DFT results

At the MACE-MPA-0 (machine-learned potential) level, Na2MgH4 [No. 139] shows a single-crystal elastic constant C44 of 22.97 GPa, a Poisson's ratio (Voigt–Reuss–Hill average) of 0.244, a polycrystalline P-wave velocity of 7.078 km/s, a transverse acoustic velocity vT in polycrystalline form of 4.117 km/s and a θD^el of 586.6 K. At the rVV10 level, ZnNi2Br6 [No. 162] shows a single-crystal elastic constant C44 of 6.02 GPa, a maximum local spin moment of 1.408 μB and a Poisson's ratio (Voigt–Reuss–Hill average) of 0.296. According to PET-OMat-S (machine-learned potential), Co2SbO6 [No. 162] has a single-crystal elastic constant C44 of 139.3 GPa, a Poisson's ratio (Voigt–Reuss–Hill average) of 0.273, a polycrystalline P-wave velocity of 7.386 km/s, a transverse acoustic velocity vT in polycrystalline form of 4.127 km/s and a θD^el of 640.7 K. According to PET-MAD-S 1.6 (machine-learned potential), In2PSb [No. 156] has a single-crystal elastic constant C44 of 19.86 GPa, a Poisson's ratio (Voigt–Reuss–Hill average) of 0.301, an empirically predicted hardness HV of 3.580 GPa, a polycrystalline P-wave velocity of 3.976 km/s, a transverse acoustic velocity vT in polycrystalline form of 2.121 km/s and a θD^el of 226.7 K. According to PET-MAD-S 1.6 (machine-learned potential), Sr4N2FBr [No. 166] has a single-crystal elastic constant C44 of 23.47 GPa, a Poisson's ratio (Voigt–Reuss–Hill average) of 0.253, a polycrystalline P-wave velocity of 4.439 km/s, a transverse acoustic velocity vT in polycrystalline form of 2.552 km/s and a θD^el of 302.3 K. At the PET-OMat-S (machine-learned potential) level, TiMnIrNi [No. 131] (on the lattice of TiMnIrRu) shows a single-crystal elastic constant C44 of 90.79 GPa, a Poisson's ratio (Voigt–Reuss–Hill average) of 0.390, a polycrystalline P-wave velocity of 3.830 km/s, a transverse acoustic velocity vT in polycrystalline form of 1.628 km/s and a θD^el of 225.9 K. At the SevenNet-0 (machine-learned potential) level, Cu2CdSiSe4 [No. 121] shows a single-crystal elastic constant C44 of 21.54 GPa, a Poisson's ratio (Voigt–Reuss–Hill average) of 0.374, a polycrystalline P-wave velocity of 3.896 km/s, a transverse acoustic velocity vT in polycrystalline form of 1.748 km/s and a θD^el of 206.2 K. According to SevenNet-l3i5 (machine-learned potential), Al2HfVN4 [No. 160] has a single-crystal elastic constant C44 of 116.0 GPa, a Poisson's ratio (Voigt–Reuss–Hill average) of 0.352, a polycrystalline P-wave velocity of 7.691 km/s, a transverse acoustic velocity vT in polycrystalline form of 3.671 km/s and a θD^el of 579.2 K. At the MACE-MPA-0 (machine-learned potential) level, IrPtAg3Al5 [No. 99] shows a single-crystal elastic constant C44 of 17.94 GPa, a Poisson's ratio (Voigt–Reuss–Hill average) of 0.381, a polycrystalline P-wave velocity of 3.927 km/s, a transverse acoustic velocity vT in polycrystalline form of 1.720 km/s and a θD^el of 231.3 K. According to PET-OMat-S (machine-learned potential), MoVGaC [P-3m1] has a single-crystal elastic constant C44 of 130.9 GPa, a Poisson's ratio (Voigt–Reuss–Hill average) of 0.242, a polycrystalline P-wave velocity of 6.411 km/s, a transverse acoustic velocity vT in polycrystalline form of 3.742 km/s and a θD^el of 529.1 K. According to r2SCAN meta-GGA, RbCs5As2 [No. 156] has a single-crystal elastic constant C44 of 2.67 GPa, a Poisson's ratio (Voigt–Reuss–Hill average) of 0.368, a polycrystalline P-wave velocity of 1.987 km/s, a transverse acoustic velocity vT in polycrystalline form of 0.908 km/s and a θD^el of 83.66 K. At the PET-OMat-S (machine-learned potential) level, LaFe2BiO6 [No. 148] (remark: not the ground state) shows a single-crystal elastic constant C44 of 37.81 GPa, a Poisson's ratio (Voigt–Reuss–Hill average) of 0.329, a polycrystalline P-wave velocity of 5.510 km/s, a transverse acoustic velocity vT in polycrystalline form of 2.780 km/s and a θD^el of 372.9 K. According to MACE-MPA-0 (machine-learned potential), Mo3PtS4Te4 [R3m] has a single-crystal elastic constant C44 of 18.03 GPa, a Poisson's ratio (Voigt–Reuss–Hill average) of 0.325, a polycrystalline P-wave velocity of 3.495 km/s, a transverse acoustic velocity vT in polycrystalline form of 1.780 km/s and a θD^el of 209.4 K. At the vdW-DF3-opt2 level, SrAuAs [P63/mmc] (on the lattice of SrAuP) shows a single-crystal elastic constant C44 of 35.55 GPa, a Poisson's ratio (Voigt–Reuss–Hill average) of 0.289, a polycrystalline P-wave velocity of 4.060 km/s, a transverse acoustic velocity vT in polycrystalline form of 2.210 km/s and a θD^el of 258.5 K. According to MACE-MPA-0 (machine-learned potential), La3SnC2 [No. 139] has a single-crystal elastic constant C44 of 19.13 GPa, a Poisson's ratio (Voigt–Reuss–Hill average) of 0.324, a polycrystalline P-wave velocity of 3.807 km/s, a transverse acoustic velocity vT in polycrystalline form of 1.944 km/s and a θD^el of 226.6 K. According to MACE-MPA-0 (machine-learned potential), MnCu4ZnAlGa [No. 123] has a single-crystal elastic constant C44 of 79.92 GPa, a Poisson's ratio (Voigt–Reuss–Hill average) of 0.379, a polycrystalline P-wave velocity of 4.505 km/s, a transverse acoustic velocity vT in polycrystalline form of 1.986 km/s and a θD^el of 282.5 K.